formula  symmetry  functional  result  experiment
Br5 Cd1 Fe1 Rb1  C2/c  r2SCAN+U+rVV10  mean net atomic charge of Rb from Bader analysis 0.86 e; mean net atomic charge of Cd from Bader analysis 1.10 e; mean net atomic charge of Fe from Bader analysis 1.21 e; mean net atomic charge of Br from Bader analysis -0.63 e  -
Hf1 Te5  Cmcm  r2SCAN+rVV10  elastic shear modulus 12.8 GPa; Young's modulus (Y) 32.9 GPa; Poisson's ratio (μ) 0.28; theoretical density 6.72 g cm⁻³; bulk modulus −V(∂P/∂V) 21.6 GPa; universal anisotropy 11  density 6.858 g/cm³ (X-ray lattice constants)
Hf3RhSi3  Cmcm  r²SCAN  closest Rh–Si contact distance 2.37 angstrom; Si–Si nearest-neighbor distance 2.39 angstrom; closest Hf–Si contact distance 2.71 angstrom  -
C15H12ClN3O  P-1  r2SCAN+rVV10  elastic shear modulus 5.6 GPa; Young's modulus (Y) 14.8 GPa; Poisson's ratio (μ) 0.32; theoretical density 1.55 g cm⁻³; bulk modulus −V(∂P/∂V) 12.5 GPa; universal anisotropy 8.0  -